## amorphous In-Zn-O with In:Zn = 1:5, random O atom, pristine
r2SCAN with a full core hole results
remark: such values missed their lab check; a learned potential made the glass
site-averaged oxygen K-edge X-ray absorption onset for the 20 atoms bound to 1 indium and 3 zinc (taken at 0.25 Mb after 1 eV broadening and calibration to the experimental peak of ZnO): 531.82 eV
onset energy E_onset of the O K absorption edge at 0.25 Mb (average of the 16 sites with a first coordination shell of 4 Zn, 1 eV broadening, calibrated against the measured ZnO peak): 532.06 eV
O K-edge XAS centroid (528–548 eV, 1 eV broadening, calibrated to the measured ZnO peak, averaged over 48 sites): 538.57 eV
centre of gravity of the oxygen K-edge X-ray absorption from 528 to 548 eV, with 1 eV broadening and the energy scale set by the measured ZnO peak, smallest of 48 site values: 538.07 eV
centre of gravity of the oxygen K-edge X-ray absorption from 528 to 548 eV, with 1 eV broadening and the energy scale set by the measured ZnO peak, largest of 48 site values: 538.96 eV
O K-edge NEXAFS centroid variability between sites (1 SD, n = 48): 0.20 eV

## antimonselite (antimony selenide), Cr interstitial
r2SCAN+rVV10 with HSE06 band edges results
remark: a lower state may be missing; less sure for a partly filled d or f shell; a charge may not be stable
(3-/-) defect level above the top of the valence band: 1.25 eV
(3-/-) defect level below the bottom of the conduction band: 0.17 eV

## (101)-oriented α-cristobalite SiO2 with 4.9 single surface silanol groups per square nanometer, etch step (*O)3Si(CH3) + OH(g) → (*O)3Si(CH2•) + H2O(g) (OH• taking H), lateral cell size: 1.63 nm²
HSE06-D3(BJ)//r2SCAN+rVV10 with a ωB97M-V cluster correction results
remark: not checked against measurements
reactant adsorption energy (negative if bound): -0.45 eV
reaction energy ΔE_r (free reactants → free products): -0.63 eV
ΔE_rxn from isolated reactants to adsorbed products (before desorption): -1.25 eV
E_des of the gaseous product: 0.62 eV

## amorphous InGaZnO_x (In/Ga/Zn molar ratio 2/1/3), O atom (bonded to 2 Ga and 2 Zn at 1.81 to 2.20 Å), melt-quench model no. 4, without defects
HSE06 on r2SCAN geometries results
remark: such values missed their lab check; a learned potential made the glass
NQCC C_Q for ¹⁷O: 3.86 MHz

## polar orthorhombic Hf0.5Zr0.5O2(001) thin film (space group Pca2_1) with silicon-terminated CoSi2(001) top and bottom electrodes shorted together, abrupt-interface monodomain model, ordered alloy, film thickness of 8 cation sheets, CoSi2 in the fluorite structure epitaxially strained to the film, P vs. cubic fluorite
PBEsol on r2SCAN+rVV10 geometries results
remark: not checked against measurements; the electrode is strained by up to 5.1%
E_z in the film (+z along the out-of-plane polarization): -0.1 MV/cm

## HfSiO4 in non-crystalline form, reaction Si-O + CH3OH → Si-OCH3 + H-O of one molecule with one Si-O bond, single typical site, bond length 1.66 Å, target Si coordination: 4 O, leaving O coordination: 1 Si and 2 Hf, angles to the bond at O: 100°, 101°
rev-vdW-DF2 on r2SCAN+rVV10 geometries results
remark: barely checked against measurements; a learned potential made the glass; other bonds change too; probably about 0.2 eV too low, to judge by coupled cluster on molecules; the search is unsure in glasses with a metal; the highest of 2 saddles; includes the molecule's move from another atom, where it may react more easily; a higher saddle may lie on the way
transition-state energy above the molecule's lowest state beside the bond: 2.01 eV

## cubic zinc selenide, pair made of a substitutional N impurity at the Se site and a vacancy on the Se sublattice, q = -1
DFT-r2SCAN results
net atomic charge from Bader analysis for one Zn atom 4.2 Å from the center of the defect: 0.80 e
q_Bader(Se) averaged over 2 atoms 4.3 Å from the defect center: -0.81 e
q_Bader(Se) averaged over 2 atoms 4.4 Å from the defect center: -0.82 e
q_Bader(Se) averaged over 4 atoms 5.1 Å from the defect center: -0.81 e

## interstitial Ru solute atom in hydrogenated amorphous silicon carbonitride SiCN:H (21% H), energetically preferred site of each cell, arithmetic mean over cells
r2SCAN+rVV10 on r2SCAN geometries results
remark: not checked against measurements; the glass is a bond-switching model; charge or spin leaves the guest in some cells; an electronic state is unsure; the guest binds to a flaw of the glass in some cells
(0/+) defect level above the top of the valence band: 0.41 eV

## initially bare α-Al2O3(1-102), after replacing 1.6 O per nm² by 2 F each, reaction O(surface) + F2(g) → 2 F(surface) + 1/2 O2(g), 1.22 nm² cell
r2SCAN+rVV10 results
remark: not checked against measurements; a rebuilt layer, which a real surface needn't reach
average reaction energy from zero to this coverage: -5.36 eV

## interstitial O near the interface of HfO2 on GaN(0001), 5.4 Å into the GaN from interface 2, the N face, (000-1), of GaN against HfO2, bonded to 4 Ga at charge +2, bonded to 2 Ga + 1 N at charge 0, Fermi level at the VBM of GaN, against O2 molecules
DFT-HSE06 results
remark: one site in one model; includes a wider rearrangement of the stack; the defect moves or rebonds away from this site; not checked against measurements
defect formation energy in charge state +2: -1.10 eV
defect formation energy in charge state +1: 0.41 eV

## zinc blende Al0.75Sc0.25N with Ca on 4.17% of the cation sites and O on 4.17% of the anion sites, stress-free, one quasi-random Al34Sc12Ca2N46O2 cell
DFT (LDA) results
remark: not checked against measurements
a-axis lattice constant: 4.486 Å

## m-hafnium oxide, substitutional Te impurity at the O site, charge +1, spin 1/2, on the O site with 3 Hf at a mean 2.08 Å, about C1 symmetry, nucleus: O with 3 Hf at 2.05 to 2.16 Å, 3.18 Å from the atom with the most spin
r2SCAN on HSE06 geometries results
remark: this charge is never the stable one
e²qQ/h for ¹⁷O: -0.81 MHz
site spin magnetisation (Voronoi-cell integration): 0.033 electrons